Calculated properties

Compound	Space group	Theory	Calculated E_gap [eV]
HfZrTi2P2	I4mm	PBEsol+U+SOC	0.0